1. SnS (tin monosulfide) (#44): LDA density of states within about 0.2 eV of the Fermi level 0.052 states/eV per atom
2. Nb2BiS6 (#12), -1% biaxial strain parallel to (001): r2SCAN-L density of states within about 0.2 eV of the Fermi level 0.158 states/eV per atom
3. Au4In3Sn2Sb (#156): MS0 density of states within about 0.2 eV of the Fermi level 0.340 states/eV per atom
4. U3Si (triuranium silicide) (#140): r²SCAN density of states within about 0.2 eV of the Fermi level 1.812 states/eV per atom, energy relative to the Fmmm structure -0.310 meV/atom
5. RuGe (Pnma): BLYP density of states within about 0.2 eV of the Fermi level 0.831 states/eV per atom
6. UCoAl (#189), +1.5% biaxial strain parallel to (0001): PBEsol (remark: doubtful) density of states within about 0.2 eV of the Fermi level 1.475 states/eV per atom, largest spin moment on one atom 1.026 μB, energy relative to the unstrained cell 3.953 meV/atom
7. La4Al2O (#139), shear strain of +3.6% between the [110] and [001] directions: SG4 density of states within about 0.2 eV of the Fermi level 0.911 states/eV per atom
8. IrRu8 (#139): r²SCAN density of states within about 0.2 eV of the Fermi level 1.020 states/eV per atom
9. Pd2InSn (#123): r²SCAN density of states within about 0.2 eV of the Fermi level 0.358 states/eV per atom
10. 1T-Nb2CS2, shear strain of +1.5% between the [1-100] and [0001] directions: optB88-vdW density of states within about 0.2 eV of the Fermi level 0.306 states/eV per atom
11. MnCu4Hg5 (P4/mmm), +2.4% biaxial strain in the (001) plane: PBEsol density of states within about 0.2 eV of the Fermi level 0.374 states/eV per atom, spin polarisation near the Fermi level -28.23 %, largest spin moment on one atom 3.687 μB, mean in-plane stress, positive in tension 0.629 GPa
12. WCo8 (#139): HSE06 density of states within about 0.2 eV of the Fermi level 0.376 states/eV per atom, spin polarisation near the Fermi level 8.75 %, largest spin moment on one atom 2.152 μB